Computed values

molecule of O2 occupying an interstice in an amorphous oxide of Ga and Zn in the atomic ratio 1:2 / HISS (remark: a learned potential made the glass; not checked against measurements, and a related check on crystals missed) / standard deviation across sites adjacent to voids of the effective correlation energy U: 0.30 eV